Simulation summary

| Crystal | Symmetry | System | Theory | Remark | Result |
|---|---|---|---|---|---|
| SrRuCuZn | R3m | - | HSE | - | theoretical band-gap energy 0.00 eV |
| rhombohedral PtNi2In4 | R-3m | - | GGA-PBEsol | - | volume per atom 18.9 Å^3/atom |
| NaLi2AcP2 | P-3m1 | - | MACE-MPA-0 (machine-learned potential) | - | Voigt–Reuss–Hill shear modulus 37.06 GPa; Hill-averaged Young's modulus 89.58 GPa; elastic modulus C11 109.5 GPa; elastic modulus C12 25.30 GPa; elastic modulus C13 30.62 GPa; elastic modulus C33 74.68 GPa |
| monoclinic MnRh2Pd6 | C2/m | - | GGA-PBEsol | not the ground state | magnetic moment 0.39 μ_B/atom |
| orthorhombic NbCuAl | Imma | - | MACE-MPA-0 (machine-learned potential) | - | Voigt–Reuss–Hill shear modulus 79.62 GPa; Hill-averaged Young's modulus 199.9 GPa; polycrystalline Poisson's ratio ν (Hill average) 0.255; longitudinal sound speed in the polycrystalline material 5.927 km/s; S-wave velocity of the polycrystalline material 3.397 km/s; elastic-constant Debye temperature TD 458.5 K |
| orthorhombic ordered Mg0.5Cd0.5B2 | Pmmm | - | r2SCAN+D4 | - | density of states within about 0.4 eV of the Fermi energy 0.190 states/eV per atom |
| orthorhombic Ti2Mo5Co | Pmmm | uniaxial [100] strain of +3% | HSE | - | theoretical band-gap energy 0.00 eV |
| hexagonal PdCo3 | P-6m2 | - | GGA-PBEsol | - | volume per atom 11.6 Å^3/atom |
| Li9BiSb2 | Immm | -0.75% biaxial strain in the (001) plane | r²SCAN | - | volume per atom 17.7 Å^3/atom |
| trigonal Ti3Se4Te2 | P3m1 | pressurized to 3 GPa | MS1 | - | density of states within about 0.2 eV of the Fermi energy 0.462 states/eV per atom |
| orthorhombic CsCoS2 | Immm | - | GGA-PBEsol | - | ΔHf -0.74 eV per atom |
| monoclinic Ti4ReSe8 | C2/m | - | GGA-PBEsol | - | volume per atom 19.4 Å^3/atom |
| BaLuTe2F | P4/mmm | - | GGA-PBEsol | without LO-TO splitting | highest phonon wavenumber at q = 0 (without LO–TO splitting) 376 1/cm |
| cubic Zr4Ni5Ag3Sn4 | P-43m | - | MS2 | doubtful: it includes the strain energy of another functional's geometry | ΔHf -0.37 eV per atom |
| AgNi3Au3In3 | P3m1 | - | SevenNet-l3i5 (machine-learned potential) | - | lowest optical-branch frequency at the BZ center (negative for an imaginary mode) 33.80 1/cm |
| orthorhombic scandium digermanide (ScGe2) | Cmcm | sheared by +3.38% between the [100] and [001] axes | GGA-PBEsol | - | density of states within about 0.2 eV of the Fermi energy 0.383 states/eV per atom; E(ε) − E(0) 6.138 meV per atom; τ 3.235 GPa |